DFT results

SrAs2O6 (P-31m, trigonal) by TASK -> computed excess of the least direct gap over the band gap in TASK 0.28 eV
ZnGa2SiAs4 (I-42m) by TASK -> computed excess of the least direct gap over the band gap in TASK 0.12 eV